{"compound": "La5AuTe4", "space_group": "I4/mmm, No. 139", "method": "r2SCAN+rVV10", "E_form [eV atom⁻¹]": -1.61}
{"compound": "GeSeCl2", "space_group": "Pnna, No. 52", "method": "r2SCAN+rVV10", "E_form [eV atom⁻¹]": -0.82}
{"compound": "Gd2NBr3", "space_group": "P-1, No. 2", "method": "r2SCAN", "E_form [eV atom⁻¹]": -2.09}
{"compound": "L21 Au2ZrIn", "method": "r2SCAN", "E_form [eV atom⁻¹]": -0.53}
{"compound": "Ca(AsF6)2", "space_group": "P-4m2, No. 115", "method": "HSE06+D3", "E_form [eV atom⁻¹]": -2.57}
{"compound": "Ba3Mn2IrO9", "space_group": "R-3m", "method": "r2SCAN", "E_form [eV atom⁻¹]": -2.33}
{"compound": "Mn3Pd9Ga3Al", "space_group": "P4/mmm, No. 123", "method": "r2SCAN", "E_form [eV atom⁻¹]": -0.61}
{"compound": "Ta2RhAl3", "space_group": "P63/mmc, No. 194", "method": "r2SCAN", "E_form [eV atom⁻¹]": -0.63}
{"compound": "KPd2Sn", "space_group": "R-3m, No. 166", "method": "r2SCAN", "E_form [eV atom⁻¹]": -0.39}
{"compound": "LaPd2Ga2", "space_group": "P4/nmm, No. 129", "method": "r2SCAN", "E_form [eV atom⁻¹]": -0.87}
{"compound": "VW", "space_group": "Cmmm, No. 65", "method": "r2SCAN", "E_form [eV atom⁻¹]": -0.07}
{"compound": "Si3As4", "space_group": "P-43m, No. 215", "method": "r2SCAN", "E_form [eV atom⁻¹]": -0.05}
{"compound": "CuHg2BSe4", "space_group": "I-4, No. 82", "method": "r2SCAN+rVV10", "E_form [eV atom⁻¹]": -0.20}
{"compound": "BaRh3Ga2", "space_group": "P6/mmm, No. 191", "method": "r2SCAN", "E_form [eV atom⁻¹]": -0.67}
{"compound": "BaTiN2", "space_group": "P21/c", "method": "r2SCAN", "E_form [eV atom⁻¹]": -1.51}
{"compound": "Ba9In4", "space_group": "I4/m, No. 87", "method": "r2SCAN", "E_form [eV atom⁻¹]": -0.40}
{"compound": "ErCuW2O8", "space_group": "P-1, No. 2", "method": "HSE06", "E_form [eV atom⁻¹]": -2.30}
{"compound": "SrRhSb", "space_group": "Pnma, No. 62", "method": "r2SCAN", "E_form [eV atom⁻¹]": -0.82}
{"compound": "Sr2SF2", "space_group": "P-3m1, No. 164", "method": "r2SCAN", "E_form [eV atom⁻¹]": -3.50}
{"compound": "FeGa31Sb24As8", "space_group": "Cm, No. 8", "method": "r2SCAN+rVV10", "E_form [eV atom⁻¹]": -0.23}
{"compound": "Lu2MoTc3", "space_group": "P63/mmc", "method": "r2SCAN", "E_form [eV atom⁻¹]": -0.22}
{"compound": "Ta2Nb5Mo4", "space_group": "C2/m", "method": "r2SCAN", "E_form [eV atom⁻¹]": -0.13}
{"compound": "CaNi2Ge2", "space_group": "I4/mmm, No. 139", "method": "r2SCAN+rVV10", "E_form [eV atom⁻¹]": -0.57}
{"compound": "TiSn15S32", "space_group": "R-3m, No. 166", "method": "r2SCANh", "E_form [eV atom⁻¹]": -0.54}